Q: What does LDA give for a sheet of MoReSe4 (-1% biaxial strain in its plane)?
A: The average nearest-neighbor distance ⟨dNN⟩ is 2.482 angstrom, the geometric thickness (center to center of the outermost atoms) is 3.597 angstrom, the shortest bond length from Se to its first coordination sphere is 2.465 angstrom and the maximum distance from Se to its first-shell neighbors is 2.548 angstrom.

Task: estimate the PBEsol result for SnPtO2 [R-3m] (lattice fixed to that of PtCoO2).
Answer: average nearest-neighbor distance ⟨dNN⟩ 1.871 angstrom and mean distance between the tin site and the 6 closest atoms 1.968 angstrom

Task: estimate the PBE result for Sn3GeSi2 [P3m1] (biaxially strained by +1% in the (10-10) plane, cell otherwise fixed).
Answer: average nearest-neighbor distance ⟨dNN⟩ 2.586 angstrom, shortest bond length from Sn to its first coordination sphere 2.651 angstrom and maximum distance from Sn to its first-shell neighbors 2.895 angstrom

Task: estimate the rVV10 result for GaB3N2P2 [Pmm2] (lattice fixed to that of GaB3N2As2).
Answer: average nearest-neighbor distance ⟨dNN⟩ 1.658 angstrom and P-site bond distance averaged over the first neighbor shell 1.954 angstrom

Q: What does PBE give for PdFe5 [P-3m1] (lattice fixed to that of Fe5Ni)?
A: The average nearest-neighbor distance ⟨dNN⟩ is 2.504 angstrom and the mean distance between the palladium site and the 12 closest atoms is 2.604 angstrom.

Task: estimate the PBE result for Cu2BaPBr [I4mm] (biaxially strained by +3% in the (001) plane, cell otherwise fixed).
Answer: average nearest-neighbor distance ⟨dNN⟩ 2.729 angstrom, shortest bond length from P to its first coordination sphere 2.248 angstrom and maximum distance from P to its first-shell neighbors 2.248 angstrom

Task: estimate the rev-vdW-DF2 result for CdSnSeTe [Pmn21] (lattice fixed to that of SnGeSeTe).
Answer: average nearest-neighbor distance ⟨dNN⟩ 2.774 angstrom and mean distance between the cadmium site and the 3 closest atoms 2.693 angstrom

Task: estimate the PBEsol result for a nanosheet of GaInS2 (uniaxial strain εyy = -1.5%, y in-plane and ⊥ shortest lattice vector).
Answer: average nearest-neighbor distance ⟨dNN⟩ 2.418 angstrom, geometric thickness (center to center of the outermost atoms) 4.931 angstrom, shortest bond length from S to its first coordination sphere 2.357 angstrom, maximum distance from S to its first-shell neighbors 2.484 angstrom and lateral strain ε_lat (in-plane) 0.479 %

Q: What does PBEsol give for rhombohedral bismuth iron oxide [R3c] (biaxially strained by +1.5% in the (0001) plane, cell otherwise fixed)?
A: The average nearest-neighbor distance ⟨dNN⟩ is 2.018 angstrom, the shortest bond length from O to its first coordination sphere is 1.949 angstrom and the maximum distance from O to its first-shell neighbors is 2.484 angstrom.

Q: What does PBEsol give for TmNiAs [F-43m] (on the lattice of TmNiSb)?
A: The average nearest-neighbor distance ⟨dNN⟩ is 2.711 angstrom and the mean distance between the arsenic site and the 4 closest atoms is 2.711 angstrom.

Task: estimate the PBEsol result for CrB2 (chromium diboride) [P6/mmm] (lattice fixed to that of MoB2).
Answer: average nearest-neighbor distance ⟨dNN⟩ 1.958 angstrom and mean distance between the chromium site and the 12 closest atoms 2.392 angstrom

Task: estimate the PBE result for a nanosheet of MoSe2 (molybdenum(IV) selenide).
Answer: average nearest-neighbor distance ⟨dNN⟩ 2.543 angstrom, geometric thickness (center to center of the outermost atoms) 3.342 angstrom, cell parameter a 3.321 angstrom and mean distance between the molybdenum site and the 6 closest atoms 2.543 angstrom

Task: estimate the r2SCAN result for Zn2SrN2 [P2/m] (+1.6% uniaxial deformation along [100], cell otherwise fixed).
Answer: average nearest-neighbor distance ⟨dNN⟩ 2.100 angstrom, shortest bond length from Sr to its first coordination sphere 2.678 angstrom and maximum distance from Sr to its first-shell neighbors 3.456 angstrom

Task: estimate the r2SCAN result for Ti2NbHf2C5 [Imm2] (biaxially strained by +2% in the (001) plane, cell otherwise fixed).
Answer: average nearest-neighbor distance ⟨dNN⟩ 2.244 angstrom, shortest bond length from C to its first coordination sphere 2.202 angstrom and maximum distance from C to its first-shell neighbors 2.327 angstrom

Q: What does PBEsol give for FeCdSr2O4 [I4/mmm] (biaxially strained by -2.4% in the (100) plane, cell otherwise fixed)?
A: The average nearest-neighbor distance ⟨dNN⟩ is 2.085 angstrom, the shortest bond length from Cd to its first coordination sphere is 2.201 angstrom and the maximum distance from Cd to its first-shell neighbors is 2.201 angstrom.

Task: estimate the PBE result for a nanosheet of GeBi2Se2Te2 (uniaxial strain εyy = -2%, y in-plane and ⊥ shortest lattice vector).
Answer: average nearest-neighbor distance ⟨dNN⟩ 2.935 angstrom, geometric thickness (center to center of the outermost atoms) 10.94 angstrom, shortest bond length from Se to its first coordination sphere 2.885 angstrom, maximum distance from Se to its first-shell neighbors 3.283 angstrom and lateral strain ε_lat (in-plane) 0.350 %